DFT results

Compound & Symmetry & System & Method & Remark & Result \\
\hline
La3NTe3 & C2/m & P substituting for Te (next to 5 La and 1 Te), 16.7% P & DFT (PBEsol) & - & calculated E_gap (HOMO-LUMO) 0.086 eV \\
cubic Pt3Al & - & palladium substitutional on aluminum (Pd_Al), 1 in 8 & r2SCAN+SOC & - & electronic DOS in a window of about ±0.4 eV centered on the Fermi energy 0.716 states/eV per atom \\
In3Bi3SeS7 & Cm, No. 8 & - & DFT (PBEsol) & - & electronic DOS in a window of about ±0.4 eV centered on the Fermi energy 0.237 states/eV per atom; mixing energy relative to In3Bi3Se8 and In3Bi3S8 in the R-3m structure 1.746 meV per atom \\
Fe4Pt4Pd2MnNi5 & P2/m, No. 10 & - & DFT (PBEsol) & - & D_calc 12.77 g cm⁻³; ⟨d_NN⟩ 2.579 Å; lattice parameter a 5.290 Å; unit cell dimension b 7.245 Å; c lattice constant 5.310 Å; lattice parameter β (conventional cell) 90.04 degrees \\
Pd2AgSb & Fm-3m & (110) surface, 9.1 Å film & DFT-LDA & doubtful: it includes the strain energy of another functional's geometry & surface energy 1.08 J m⁻² \\
Ir4Ni5 & I4/mmm & (110) surface, 22.0 Å film & HSE03 & - & electronic DOS in a window of about ±0.2 eV centered on the Fermi energy 1.056 states/eV per atom \\
Sn4Si4CGe7 & P1 & Ga substituting for Si (site 4 of 4), 1 in 8 & HSE06 hybrid DFT & - & calculated max. energy gap near E_F 0.249 eV; calculated E_gap (HOMO-LUMO) 0.000 eV \\
TiTe & P4/nmm, No. 129 & neutral tellurium-site vacancy (V_Te), 32-atom cell & r2SCAN+D3(BJ) & - & average displacement of first-nearest-neighbor atoms away from the defect site -0.029 Å; maximum displacement of a host atom from its unrelaxed position 0.110 Å \\